With r2SCAN, we obtain for FeRuP4 (P21/c) a static permittivity of 30.5.

Calculations on Ba2 O6 Pt1 Ti1 (Fm3̄m) with r2SCAN yield a static permittivity of 42.1.